r2SCAN gives tetragonal ordered Hg0.25Zn0.75CN2 [I-42m, #121] a net magnetization of 0.0 Bohr magnetons per atom.

r2SCAN gives hexagonal LiCaTa2O4F [P-6c2, #188] a net magnetization of 0.0 Bohr magnetons per atom.